First-principles data

Al replacing N in the TiN(111) / a-HfO$_{2}$ / TiN(111) stack with 5.2 O atoms per nm² in excess, electrode termination layer at interface 1, number of Ti neighbours = 6, sheet density 8.6×10¹³/cm² | LAK (remark: one site in one model; the defect moves or rebonds away from this site; includes a wider rearrangement of the stack; only its sign was checked against measurements) | shift of the metal/oxide barrier for electrons (positive toward higher effective work function) 0.38 eV